DFT results

Compound, Case, Functional, Remark, Specific resistance added to the clean boundary's [fΩ m²], Specific resistance [fΩ m²], Mean electron reflection probability [%], Landauer conductance per area [×10¹⁵ S/m²]
P at the Σ7 (321)[-111] symmetric tilt grain boundary in fcc Ir, "substituting for Ir, 3.62 solute atoms per nm²", LAK + Landauer transport, the same calculation in r2SCAN missed its lab check on pure metals' clean boundaries; the solute changed the boundary's structure; may not be converged, 0.027, 0.844, 62.5, 0.7406
Mn substituting for Al at the Σ5 (310)[001] symmetric tilt grain boundary in θ-CuAl2, 1.1 solute atoms per nm², LDA + Landauer transport, the same calculation in r2SCAN missed its lab check on pure metals' clean boundaries; may include another fault beside the boundary; what a magnetic solute adds depends strongly on the functional; may not be converged, 0.12, 0.552, 34.8, 0.6309
Ni at the Σ9 (114)[1-10] symmetric tilt grain boundary in bcc W, "substituting for W, 4.69 solute atoms per nm²", PBEsol + Landauer transport, the same calculation in r2SCAN missed its lab check on pure metals' clean boundaries; the functionals differ widely on the added resistance; may not be converged, 0.37, 1.59, 60.2, 0.3782
zinc at the Σ7 (111) twist grain boundary in fcc Cu, "taking the place of copper atoms, 2.58 solute atoms per square nanometre", LAK + Landauer transport, the same calculation in r2SCAN missed its lab check on pure metals' clean boundaries; the solute changed the boundary's structure; may not be converged, 0, 0.105, 10.5, 0.9988
Zn at the symmetric Σ11 (113)[11̄0] tilt GB in face-centered cubic Al, "taking the place of aluminum atoms, 2.52 solute atoms per square nanometre", LAK + Landauer transport, the same calculation in r2SCAN missed its lab check on pure metals' clean boundaries; may not be converged, 0.024, 0.384, 35.2, 0.9152
titanium on the Al sublattice at the Σ3 (111)[11̄0] symmetric tilt grain boundary in RuAl with the CsCl structure, 1.62 at/nm² of solute, LAK + Landauer transport, the same calculation in r2SCAN missed its lab check on pure metals' clean boundaries; the solute hardly binds there; the solute's site lies off the boundary plane; may not be converged, 0.020, 1.55, 68.2, 0.4409
bcc-Mo Σ17(530)[001] STGB (solute: Al), "taking the place of molybdenum atoms, 1.15 solute atoms per square nanometre", PBEsol + Landauer transport, the same calculation in r2SCAN missed its lab check on pure metals' clean boundaries; may not be converged, 0.109, 0.920, 53.2, 0.5787
MnP-type NiSi (011) twin boundary with Zn in place of Ni, 3.01 at/nm² of solute, r2SCAN + Landauer transport, this method missed its lab check on pure metals' clean boundaries; may not be converged, 0.040, 1.88, 51.4, 0.2735
Sn substituted for Ti at the (131) twin boundary in TiSi₂ (C54 structure), "2.74 solutes/nm², a < b < c setting", r2SCAN + Landauer transport, this method missed its lab check on pure metals' clean boundaries; the solute changed the boundary's structure; may not be converged, 0.31, 2.25, 58.4, 0.2594
Ta at the Σ3 (112) symmetric tilt boundary with a [11̄0] tilt axis in fcc rhodium, "taking the place of rhodium atoms, 1.41 solute atoms per square nanometre", LAK + Landauer transport, the same calculation in r2SCAN missed its lab check on pure metals' clean boundaries; the solute hardly binds there; the solute's site lies off the boundary plane; may not be converged, 0.066, 0.413, 49.1, 1.188
Sn at the symmetric (112̄4)[11̄00] tilt GB in Ru (hcp), "taking the place of ruthenium atoms, 1.55 solute atoms per square nanometre", PBEsol + Landauer transport, the same calculation in r2SCAN missed its lab check on pure metals' clean boundaries; may not be converged, -0.048, 0.693, 54.9, 0.7921
Mn-for-Si substitution at the Σ5 (310)[001] STGB of fluorite-structured CoSi₂, 1.12 at/nm² of solute, r2SCAN + Landauer transport, this method missed its lab check on pure metals' clean boundaries; a lower structure may exist; what a magnetic solute adds depends strongly on the functional; may not be converged, 0.22, 2.57, 67.2, 0.2610
Ti on the Al site at the Σ3 (112)[11̄0] symmetric tilt GB in L1_2 Al₃Sc, 1.22 at/nm² of solute, PBEsol + Landauer transport, the same calculation in r2SCAN missed its lab check on pure metals' clean boundaries; may not be converged, -0.020, 1.72, 49.2, 0.2866